Relaxed structures from a DFT study of WF6 adsorbed on bare zinc-blende ZnS(110)

They can include metastable forms and reference structures, such as a clean host or a free molecule. Learned potentials proposed many of the starting structures, and made any amorphous part.

A slab (F6S30WZn30), relaxed in r2SCAN+rVV10 with the first 24 atoms held:
67
Lattice="11.3905 0 0 0 10.7391 0 0 0 29" pbc="T T F"
S 1.899 3.935 5
S 5.695 3.935 5.001
S 9.492 3.935 5
S 1.899 9.304 5
S 5.695 9.304 5.001
S 9.492 9.304 5
Zn 0 5.002 5.55
Zn 3.797 5.002 5.551
Zn 7.594 5.002 5.551
Zn 0 10.371 5.551
Zn 3.797 10.371 5.551
Zn 7.594 10.371 5.551
S 0 1.351 7.039
S 3.797 1.351 7.039
S 7.594 1.351 7.039
Zn 1.899 2.704 6.959
Zn 5.695 2.704 6.959
Zn 9.492 2.704 6.959
S 0 6.721 7.039
S 3.797 6.72 7.039
S 7.594 6.72 7.039
Zn 1.899 8.074 6.959
Zn 5.695 8.073 6.959
Zn 9.492 8.074 6.959
S 1.899 4.005 8.929
S 5.696 4.002 8.934
S 9.49 4.003 8.934
Zn 3.799 5.367 8.931
Zn 7.593 5.368 8.933
Zn 11.389 5.366 8.931
S 1.9 9.372 8.93
S 5.697 9.373 8.933
S 9.491 9.37 8.932
Zn -0.001 10.731 8.928
Zn 3.798 10.737 8.934
Zn 7.595 10.738 8.934
S 0 1.348 10.808
S 3.798 1.35 10.829
S 7.596 1.35 10.83
S 3.797 6.725 10.822
S 7.594 6.721 10.828
S 11.389 6.72 10.823
Zn 1.896 2.697 10.893
Zn 5.697 2.701 10.907
Zn 9.499 2.7 10.907
Zn 1.894 8.077 10.902
Zn 5.696 8.077 10.909
Zn 9.494 8.077 10.908
Zn -0.001 5.004 12.309
Zn 3.808 5.006 12.302
Zn 7.598 5.001 12.312
Zn 3.79 10.377 12.326
Zn 7.594 10.369 12.317
Zn 11.383 10.418 12.359
S 1.905 3.941 12.844
S 5.699 3.934 12.866
S 9.497 3.933 12.869
S 1.892 9.302 12.856
S 5.692 9.307 12.868
S 9.491 9.301 12.865
F 11.385 1.213 14.194
F 2.417 1.287 15.085
F 0.713 3.148 15.804
W 0.765 1.319 15.892
F 0.759 10.224 15.973
F 10.475 1.327 16.629
F 1.548 1.4 17.544

A slab (F6S30WZn30), relaxed in r2SCAN+rVV10 with the first 24 atoms held:
67
Lattice="11.3905 0 0 0 10.7391 0 0 0 29" pbc="T T F"
S 1.899 3.935 5
S 5.695 3.935 5.001
S 9.492 3.935 5
S 1.899 9.304 5
S 5.695 9.304 5.001
S 9.492 9.304 5
Zn 0 5.002 5.55
Zn 3.797 5.002 5.551
Zn 7.594 5.002 5.551
Zn 0 10.371 5.551
Zn 3.797 10.371 5.551
Zn 7.594 10.371 5.551
S 0 1.351 7.039
S 3.797 1.351 7.039
S 7.594 1.351 7.039
Zn 1.899 2.704 6.959
Zn 5.695 2.704 6.959
Zn 9.492 2.704 6.959
S 0 6.721 7.039
S 3.797 6.72 7.039
S 7.594 6.72 7.039
Zn 1.899 8.074 6.959
Zn 5.695 8.073 6.959
Zn 9.492 8.074 6.959
Zn 7.592 0 8.934
S 1.898 4.005 8.929
S 5.698 4.001 8.936
S 9.491 4 8.935
Zn 3.8 5.365 8.93
Zn 7.594 5.369 8.934
Zn 11.388 5.366 8.93
S 1.897 9.375 8.927
S 5.697 9.372 8.933
S 9.49 9.374 8.934
Zn 3.798 10.735 8.933
Zn 11.388 10.738 8.935
S 0 1.349 10.833
S 3.796 1.346 10.82
S 7.591 1.35 10.832
S 3.801 6.721 10.82
S 7.593 6.721 10.829
S 11.388 6.724 10.818
Zn 1.901 2.698 10.894
Zn 5.689 2.7 10.91
Zn 9.492 2.7 10.909
Zn 1.902 8.072 10.892
Zn 5.694 8.08 10.909
Zn 9.491 8.079 10.91
Zn 3.799 5.008 12.308
Zn 7.589 5.002 12.314
Zn 11.378 5.009 12.301
Zn 0.008 10.376 12.331
Zn 7.594 10.37 12.32
Zn 3.801 10.413 12.368
S 1.893 3.947 12.841
S 1.902 9.288 12.848
S 5.69 3.934 12.872
S 9.489 3.935 12.868
S 5.697 9.301 12.869
S 9.496 9.307 12.871
F 3.712 1.138 14.289
F 1.207 1.259 14.895
F 2.862 3.084 15.821
W 2.756 1.257 15.889
F 2.712 10.164 15.978
F 4.34 1.226 16.817
F 1.782 1.361 17.435
